First-principles data

Compound	Space group	Theory	Result
rhombohedral BiAc3Cs4S8	No. 166	r2SCAN+rVV10	EFG tensor eigenvalue V_zz for Bi -4.36 ×10²¹ V/m²; η of the EFG at Bi 0.00; Bi quadrupolar coupling constant C_Q (absolute value) 44.5 MHz; maximum bismuth nuclear quadrupole resonance (NQR) frequency 7.42 MHz; EFG tensor eigenvalue V_zz for Ac 18.1 ×10²¹ V/m²; η of the EFG at Ac 0.22
rhombohedral BiSb3	No. 166	r2SCAN+rVV10	EFG tensor eigenvalue V_zz for Bi -4.74 ×10²¹ V/m²; η of the EFG at Bi 0.00; Bi quadrupolar coupling constant C_Q (absolute value) 48.3 MHz; maximum bismuth nuclear quadrupole resonance (NQR) frequency 8.06 MHz; EFG tensor eigenvalue V_zz for Sb -8.06 ×10²¹ V/m²; η of the EFG at Sb 0.60
trigonal LaMoP2O8	No. 164	r2SCAN+U	EFG tensor eigenvalue V_zz for La -20.1 ×10²¹ V/m²; η of the EFG at La 0.00; La quadrupolar coupling constant C_Q (absolute value) 100 MHz; maximum lanthanum nuclear quadrupole resonance (NQR) frequency 21.5 MHz; EFG tensor eigenvalue V_zz for Mo -4.02 ×10²¹ V/m²; η of the EFG at Mo 0.02
orthorhombic MnTlBr3	No. 62	r2SCAN+U+rVV10	EFG tensor eigenvalue V_zz for Tl -3.87 ×10²¹ V/m²; η of the EFG at Tl 0.05; EFG tensor eigenvalue V_zz for Mn -1.34 ×10²¹ V/m²; η of the EFG at Mn 0.92; Mn quadrupolar coupling constant C_Q (absolute value) 10.7 MHz; maximum manganese nuclear quadrupole resonance (NQR) frequency 2.87 MHz
orthorhombic InCa3P3	No. 62	DFT (r2SCAN)	EFG tensor eigenvalue V_zz for In -2.28 ×10²¹ V/m²; η of the EFG at In 0.60; In quadrupolar coupling constant C_Q (absolute value) 42.6 MHz; maximum indium nuclear quadrupole resonance (NQR) frequency 6.89 MHz
orthorhombic GaZn2Cu	No. 59	DFT (r2SCAN)	EFG tensor eigenvalue V_zz for Cu 1.73 ×10²¹ V/m²; η of the EFG at Cu 0.17; Cu quadrupolar coupling constant C_Q (absolute value) 9.21 MHz; maximum copper nuclear quadrupole resonance (NQR) frequency 4.63 MHz; EFG tensor eigenvalue V_zz for Zn 3.26 ×10²¹ V/m²; η of the EFG at Zn 0.06
monoclinic Zn4Au3Ni2	No. 12	DFT (r2SCAN)	EFG tensor eigenvalue V_zz for Ni 2.47 ×10²¹ V/m²; η of the EFG at Ni 0.21; Ni quadrupolar coupling constant C_Q (absolute value) 9.69 MHz; maximum nickel nuclear quadrupole resonance (NQR) frequency 4.88 MHz
rhombohedral In2MgN2	No. 166	DFT (r2SCAN)	EFG tensor eigenvalue V_zz for Mg 0.33 ×10²¹ V/m²; η of the EFG at Mg 0.00; Mg quadrupolar coupling constant C_Q (absolute value) 1.60 MHz; maximum magnesium nuclear quadrupole resonance (NQR) frequency 0.481 MHz; EFG tensor eigenvalue V_zz for In -11.1 ×10²¹ V/m²; η of the EFG at In 0.00
tetragonal Al2Cu2Pd2ZrMg	No. 115	DFT (r2SCAN)	EFG tensor eigenvalue V_zz for Mg 0.28 ×10²¹ V/m²; η of the EFG at Mg 0.00; Mg quadrupolar coupling constant C_Q (absolute value) 1.34 MHz; maximum magnesium nuclear quadrupole resonance (NQR) frequency 0.402 MHz; EFG tensor eigenvalue V_zz for Zr -3.05 ×10²¹ V/m²; η of the EFG at Zr 0.00
monoclinic Au11PdSr	No. 12	DFT (r2SCAN)	EFG tensor eigenvalue V_zz for Sr 1.30 ×10²¹ V/m²; η of the EFG at Sr 0.99; Sr quadrupolar coupling constant C_Q (absolute value) 9.56 MHz; maximum strontium nuclear quadrupole resonance (NQR) frequency 1.46 MHz; EFG tensor eigenvalue V_zz for Pd 5.01 ×10²¹ V/m²; η of the EFG at Pd 0.81
tetragonal Zn2RhBaGe	No. 123	DFT (r2SCAN)	EFG tensor eigenvalue V_zz for Zn -12.9 ×10²¹ V/m²; η of the EFG at Zn 0.24; Zn quadrupolar coupling constant C_Q (absolute value) 38.1 MHz; maximum zinc nuclear quadrupole resonance (NQR) frequency 11.3 MHz; EFG tensor eigenvalue V_zz for Ge -20.9 ×10²¹ V/m²; η of the EFG at Ge 0.00
orthorhombic La2Se2S	No. 72	r2SCAN+rVV10	EFG tensor eigenvalue V_zz for La -10.3 ×10²¹ V/m²; η of the EFG at La 0.36; La quadrupolar coupling constant C_Q (absolute value) 51.1 MHz; maximum lanthanum nuclear quadrupole resonance (NQR) frequency 10.8 MHz; EFG tensor eigenvalue V_zz for Se -5.34 ×10²¹ V/m²; η of the EFG at Se 0.86
monoclinic C16H16N2O2S2	No. 15	r2SCAN+rVV10	EFG tensor eigenvalue V_zz for O -11.7 ×10²¹ V/m²; η of the EFG at O 0.47; O quadrupolar coupling constant C_Q (absolute value) 7.25 MHz; maximum oxygen nuclear quadrupole resonance (NQR) frequency 2.09 MHz; EFG tensor eigenvalue V_zz for N -9.79 ×10²¹ V/m²; η of the EFG at N 0.02
L12-ordered AgCu3	-	DFT (r2SCAN)	EFG tensor eigenvalue V_zz for Cu 0.50 ×10²¹ V/m²; η of the EFG at Cu 0.00; Cu quadrupolar coupling constant C_Q (absolute value) 2.65 MHz; maximum copper nuclear quadrupole resonance (NQR) frequency 1.32 MHz; EFG tensor eigenvalue V_zz for Ag 0.00 ×10²¹ V/m²
orthorhombic LuK3Si3O9	No. 31	DFT (r2SCAN)	EFG tensor eigenvalue V_zz for Lu 6.41 ×10²¹ V/m²; η of the EFG at Lu 0.95; Lu quadrupolar coupling constant C_Q (absolute value) 541 MHz; maximum lutetium nuclear quadrupole resonance (NQR) frequency 105 MHz
monoclinic YbNa4Ge2Se6	No. 5	DFT (r2SCAN)	EFG tensor eigenvalue V_zz for Ge -6.46 ×10²¹ V/m²; η of the EFG at Ge 0.09; Ge quadrupolar coupling constant C_Q (absolute value) 30.6 MHz; maximum germanium nuclear quadrupole resonance (NQR) frequency 5.10 MHz
orthorhombic PdRu3Ti4	No. 47	DFT (r2SCAN)	EFG tensor eigenvalue V_zz for Pd 2.54 ×10²¹ V/m²; η of the EFG at Pd 0.45; Pd quadrupolar coupling constant C_Q (absolute value) 40.6 MHz; maximum palladium nuclear quadrupole resonance (NQR) frequency 11.7 MHz
orthorhombic AgEuCeSi3	No. 69	DFT (r2SCAN)	EFG tensor eigenvalue V_zz for Eu 0.91 ×10²¹ V/m²; η of the EFG at Eu 0.13; Eu quadrupolar coupling constant C_Q (absolute value) 19.8 MHz; maximum europium nuclear quadrupole resonance (NQR) frequency 5.93 MHz; EFG tensor eigenvalue V_zz for Ag 12.0 ×10²¹ V/m²; η of the EFG at Ag 0.07
TaMo3Fe8	P3m1	DFT (r2SCAN)	EFG tensor eigenvalue V_zz for Ta -0.27 ×10²¹ V/m²; η of the EFG at Ta 0.00; Ta quadrupolar coupling constant C_Q (absolute value) 20.6 MHz; maximum tantalum nuclear quadrupole resonance (NQR) frequency 4.41 MHz
monoclinic Ca2FeB2O6	No. 12	r2SCAN+U	EFG tensor eigenvalue V_zz for B 2.68 ×10²¹ V/m²; η of the EFG at B 0.13; B quadrupolar coupling constant C_Q (absolute value) 2.63 MHz; maximum boron nuclear quadrupole resonance (NQR) frequency 1.32 MHz
trigonal NbBiSrO6	No. 163	DFT (r2SCAN)	EFG tensor eigenvalue V_zz for O 7.31 ×10²¹ V/m²; η of the EFG at O 0.31; O quadrupolar coupling constant C_Q (absolute value) 4.52 MHz; maximum oxygen nuclear quadrupole resonance (NQR) frequency 1.33 MHz
YbMgF4	C2/c	DFT (r2SCAN)	EFG tensor eigenvalue V_zz for Mg -0.94 ×10²¹ V/m²; η of the EFG at Mg 0.82; Mg quadrupolar coupling constant C_Q (absolute value) 4.50 MHz; maximum magnesium nuclear quadrupole resonance (NQR) frequency 1.23 MHz
MnCo5Zn6	Immm	DFT (r2SCAN)	EFG tensor eigenvalue V_zz for Mn 4.63 ×10²¹ V/m²; η of the EFG at Mn 0.00; Mn quadrupolar coupling constant C_Q (absolute value) 37.0 MHz; maximum manganese nuclear quadrupole resonance (NQR) frequency 11.1 MHz
monoclinic CeTl2Sb2Se6	No. 12	r2SCAN+rVV10	EFG tensor eigenvalue V_zz for Tl -6.85 ×10²¹ V/m²; η of the EFG at Tl 0.20; EFG tensor eigenvalue V_zz for Sb -2.52 ×10²¹ V/m²; η of the EFG at Sb 0.04; Sb quadrupolar coupling constant C_Q (absolute value) 33.1 MHz; maximum antimony nuclear quadrupole resonance (NQR) frequency 9.92 MHz